Simulation summary

| crystal | symmetry | system | functional | remark | result |
|---|---|---|---|---|---|
| monoclinic hafnium dioxide | - | complex formed by yttrium incorporated on the hafnium sublattice and a fluorine interstitial, energetically preferred configuration in each charge state | HSE | not checked against measurements | trace of the relaxation volume tensor for q = -2, E$_{F}$ at the VBM 9.6 Å3; charge-state -2 relaxation volume, Fermi level pinned to the conduction band edge 9.5 Å3; dΔE_f/dε for (001) in-plane biaxial strain (positive in tension), q = -2, ε$_{F}$ = 0 at the VBM -158 meV/%; strain sensitivity of the charged-state formation energy at the VBM, q = -2, uniaxial tensile stress along [100], signed per unit tensile strain -80 meV/% |
| H$_{3}$O⁺-mediated Al–N bond hydrolysis in Al(OH)$_{2}$(H$_{2}$O)–NHAl(OH)$_{2}$(H$_{2}$O) (AlN cluster model) in aqueous solution | - | with 3 extra water molecules treated explicitly, 1 mol L⁻¹ etchant, via hydrolysis | PBE0-D3(BJ)/SMD//B3LYP-D4 | this method missed its lab check; includes the metal's uptake of water; the metal may hold too few waters; forms with a further bridge, which can be much lower, were left out | product-complex free energy at 25 °C, referenced to the free reactants -83.4 kJ mol⁻¹ |
| pre-reactive complex for the oxidative addition reaction W(CO)$_{5}$ + PH$_{3}$ → WH(PH$_{2}$)(CO)$_{5}$ in the gas phase | - | spin singlet | PW6B95-D3(BJ)//ωB97X-D3(BJ) | not checked against measurements | enthalpy relative to the separated reactants at 298 K -154.8 kJ mol⁻¹ |
| SiH3N(CH3)2 adsorbed on Si-terminated MnP-type RhSi(011) (axes b < a < c) precovered with 3.8 N(CH3)2 per nm² | - | surface cell area 1.58 nm² | RPBE//rev-vdW-DF2 | the same calculation in rev-vdW-DF2 missed its lab check on clean surfaces; an adsorbed state may be short-lived; it may split as it lands | surface binding energy of the adsorbate, E$_{b}$ (negative if bound) 0.60 eV |
| gaseous IrCp(NCMe) | - | name: (acetonitrile)(cyclopentadienyl)iridium | B2GP-PLYP-D3(BJ)//ωB97X-D3(BJ) | not checked against measurements | vertical IE 7.75 eV; adiabatic ionization potential with rearrangement of the cation 6.94 eV; vertical electron affinity 0.20 eV; vertical detachment energy of the anion 0.78 eV |
| rhodium aluminide | No. 221 | chromium incorporated on the rhodium sublattice | PBEsol on r2SCAN geometries | not checked against measurements | solution energy of Cr relative to bulk Cr and bulk Rh 2.41 eV |
| amorphous InGaZnO4 (cooled at 3 K/ps) | - | Ga atom (bonded to 4 O; 3.79 Å from the defect) at an O vacancy with one H 3.6 Å away (charge -1; as H on metal; the missing O was bonded to 2 In and 1 Zn; the metals nearest to the vacant site are Zn at 1.4 Å, Ga at 1.5 Å, In at 2.4 Å, Zn at 2.9 Å and Zn at 3.5 Å) | r²SCAN | not checked against measurements; a learned potential made the glass; metals trap two of the electrons, and in HSE06 such forms are almost never as stable as charge +1; without the cell's charged background, about 0.2 eV higher per unit of positive charge; with the core hole its sign may differ | initial-state gallium 1s core-electron binding energy minus its mean value in the film without defects -0.12 eV; ΔE$_{B}$(Ga 1s, initial state) with respect to the same site in the defect-free cell -0.28 eV |
| β-Ga2O3 | C2/m | Zr on Ga's site next to a vacancy of Ga, on the Ga site with 4 O neighbours at a mean 1.84 Å and the Ga site with 4 O neighbours at a mean 1.84 Å, net spin 2 μB at charge 0 and 1 μB at charge -1 | DD-r2SCAN | it has rearranged away from the named sites; one charge is never the lowest (negative U); the host also self-traps holes; such barriers missed their lab check, and real ones can be far lower | Marcus-theory energy barrier to hole capture, initial charge -1 0.33 eV |
| amorphous GaZnO_x (Ga/Zn = 1/1) | - | Ga atom (neighbours O at 1.82, 1.82, 1.84 and 1.89 Å; nearest metal Ga at 3.03 Å), defect-free, melt-quenched sample 5 | r²SCAN | not checked against measurements; a learned potential made the glass | initial-state gallium 1s core-electron binding energy minus its mean value in the film without defects 0.05 eV |
| adsorbate-free W (110) facet | - | C atom (bonded to H and 2 C, and to 2 W of the surface) of intact adsorbed ZrCp(NMe2)3, 0.88 nm⁻² coverage | r2SCAN+rVV10 | partly dissociated, with a bond stretched by over 18% | d(C–H) 1.10 Å; shortest C–C bond length 1.47 Å; longest C–C bond 1.50 Å; d$_{min}$(C_ads–W_surf) 2.29 Å; largest C(adsorbate)–W(surface) bond distance 2.72 Å; vertical position with respect to the top non-H surface atom prior to adsorption 2.0 Å |
| rhenium | No. 194 | free-standing [10$\bar{1}$0] nanowire (d = 1.05 nm), temperature 300 K, axial current flow, 28 atoms in the 1D unit cell | PBEsol on rescaled r2SCAN geometries | not checked against measurements; functionals differ widely on its moments | conductance in the ballistic limit 8.09 G₀; area-normalized ballistic conductance 0.732 ×10¹⁵ S/m²; ratio of ballistic conductance per cross-sectional area to that of the bulk 0.633; conductivity ratio σ/σ$_{bulk}$ assuming equal, constant relaxation times 0.250 |
| aqueous [Pt(C2H4NO2)2] | - | square planar, singlet, ligand bound by 2 amine N and 2 carboxyl O; ligand, in any protonation state: glycinate | B3LYP-D4/C-PCM with no outer waters | - | maximum harmonic frequency ω$_{max}$ 3519 cm⁻¹ |
| OH⁻-induced Si-O bond cleavage of the Si(CH$_{2}$CH$_{2}$CF$_{3}$)(OH)$_{2}$-OSiH$_{3}$ cluster (low-k film or silane monolayer model) in aqueous solution | - | 3 additional explicit H₂O, etchant at 1 mol L⁻¹, associative reaction path | PBE0-D3(BJ)/SMD//B3LYP-D4 | this method missed its lab check | largest free energy barrier at 25 °C measured from the reactants or any preceding minimum 59.1 kJ mol⁻¹; base-10 logarithm of the per-bond Eyring rate in s⁻¹ at 25 °C and an etchant concentration of 1 mol L⁻¹ 2.4 |
| amorphous Ga-Zn oxide (Ga:Zn = 5:1) | - | O atom (bonded to 3 Ga at 1.82 to 1.92 Å) (the higher in coupling of 2 such), defect-free, quenched sample 4 | r²SCAN | such values missed their lab check; a learned potential made the glass | ¹⁷O NMR quadrupolar coupling parameter C_Q 5.71 MHz; quadrupolar asymmetry parameter η$_{Q}$ 0.17 |
| NH$_{2}$/H-terminated Si(100)-(2×1) (one of each per dimer, all NH$_{2}$ on the same side of the dimer row) | - | C atom (bonded to 2 H, C and Al; one of 3 alike) of intact adsorbed AlEt3, 0.85 nm⁻² coverage | r2SCAN+rVV10 | - | d(C–H) 1.10 Å; length of the C–C bond 1.53 Å; d(C–Al) 1.99 Å; vertical position with respect to the top non-H surface atom prior to adsorption 2.4 Å |
| first TS on the Sn–O cleavage pathway for F⁻ attack on the SnO$_{2}$ model cluster Sn(OH)$_{3}$-OSn(OH)$_{3}$ in aqueous solution | - | 4 further explicit waters, etchant at 1 mol/L, a path on which the metal first binds the new group; at this point: Sn-F forms | B3LYP-D4/C-PCM | - | d(Sn–O) for the bond to the leaving group 2.157 Å; magnitude of the imaginary frequency ν‡ 82 cm⁻¹; Sn···F distance for the bond being formed 3.027 Å; entering group–reaction centre–leaving group angle 74 degrees |
| Pt at the [1$\bar{2}$10](10$\bar{1}$1) STGB in hcp Ru (tilt axis [1$\bar{2}$10], boundary plane (10$\bar{1}$1)) | - | area per solute atom of 0.66 nm² | RPBE | the same calculation in r2SCAN missed its lab check | ΔE$_{seg}$ for the most stable segregation site, bulk Ru substitutional reference (negative = attractive) -0.06 eV |
| single Ti adatom at a close-packed step on vicinal Ta(110) | - | - | transition-state theory on PBEsol | the same calculation in r2SCAN+rVV10 missed its lab check on barriers; functionals disagree on its spin | Γ$_{hop}$ per path for step descent at 25 °C 8.7e-13 s⁻¹; Γ$_{hop}$ per path for step descent at 100 °C 7.6e-08 s⁻¹; Γ$_{hop}$ per path for step descent at 250 °C 0.032 s⁻¹; Γ$_{hop}$ per path for step descent at 400 °C 43 s⁻¹ |
| amorphous In-Zn oxide (In:Zn = 1:5) | - | In atom (bonded to 5 O; 3.15 Å from the defect) at interstitial H (charge -1; as H on metal; nearest metals Zn at 1.6 Å, In at 1.9 Å, Zn at 2.2 Å, Zn at 3.1 Å and In at 3.2 Å) | r²SCAN | such values missed their lab check, which had only other elements; a learned potential made the glass; usually not the lowest form at this charge; includes a lasting rearrangement of the glass | ¹¹⁵In nuclear quadrupole coupling constant (C_Q) -170 MHz; quadrupolar asymmetry parameter η$_{Q}$ 0.34 |
| bixbyite indium sesquioxide | No. 206 | cobalt incorporated on the indium sublattice, In site with 6 O ligands, mean bond length 2.18 Å, net spin moment 4 μB when the charge is 0 and 3 μB when it is -1 | DD-r2SCAN | the host also self-traps holes; such values missed their lab check | vertical emission energy for radiative hole capture at charge state -1 1.53 eV; E$_{opt}$ (vertical), hole photoionization to the valence band from charge 0 3.40 eV |
| surface formed when 1.6 O atoms per nm² are added to clean Ge(100) with p(2×2) dimer buckling | - | recoil ejection of Ge from the surface, kick along the outward normal to the Ge atom, which has 3 Ge-Ge and 2 Ge-O bonds to the surface and lies 0.82 Å below the highest atom, 1.28 nm² cell at 0 K, one trajectory after a recoil of 5.984 eV, the departing fragment being the kicked atoms with any ligands that hung on them, less any that have broken away | r2SCAN molecular dynamics | - | rise of the departing fragment at 146.99 fs 3.51 Å; rise of the departing fragment at 197.99 fs 4.01 Å; rise of the departing fragment at 257.98 fs 4.51 Å |
| amorphous 1:3:6 indium-gallium-zinc oxide | - | In atom (bonded to 5 O; to 6 O without the defect; 2.45 Å from the defect) at an O vacancy holding one H (charge +1; as H on metal; the missing O was bonded to 1 In, 1 Ga and 2 Zn; nearest metals Zn at 1.9 Å, Zn at 2.0 Å, Ga at 2.4 Å, In at 2.4 Å and Zn at 2.9 Å) | r²SCAN | not checked against measurements; a learned potential made the glass; without the cell's charged background, about 0.2 eV higher per unit of positive charge; with the core hole its sign may differ | initial-state indium 1s core-electron binding energy minus its mean value in the film without defects 0.59 eV; ΔE$_{B}$(In 1s, initial state) with respect to the same site in the defect-free cell 0.41 eV |
| breaking of the Sc-O bond by HCl(aq) in scandium silicate modeled as the cluster Sc(OH)$_{2}$(H$_{2}$O)-OSi(OH)$_{3}$ | - | microsolvated by 3 additional H2O, c(preassociated etchant) = 1 mol/L, entering ligand first adds to the metal center | LC-ωPBE-D3(BJ)/SMD//B3LYP-D4 | this method missed its lab check; the change with temperature is unreliable; the metal has fewer neighbors than in many solids, so may react far more easily than its film; the metal may hold too few waters; ωB97M-V's barriers on metals are below measured ones; forms with a further bridge, which can be much lower, were left out | log10(k$_{Eyring}$/s⁻¹) per bond at 80 °C with 1 mol/L pre-associated etchant 4.7 |
| titanium mononitride | No. 225 | ordered alloy with cobalt at a site fraction x = 1/8 on the titanium sublattice, neutral Ti7CoN8 cell of symmetry Fm-3m, in tension along [100], other stresses relaxed | r²SCAN | - | volumetric strain at a tensile strain of 1% 0.6 %; volumetric strain at a tensile strain of 2.5% 1.5 %; volumetric strain at a tensile strain of 5% 3.1 %; volumetric strain at a tensile strain of 7.5% 4.8 %; volumetric strain at a tensile strain of 10% 6.5 %; volumetric strain at a tensile strain of 12.5% 8.2 % |